compound & space group & theory & bulk modulus B [GPa] \\
\hline
Co2Cr & Immm, orthorhombic & MACE-MPA-0 (machine-learned potential) & 251 \\
Zn2SnCdTe4 & C2/m, monoclinic & PET-OMat-S (machine-learned potential) & 47 \\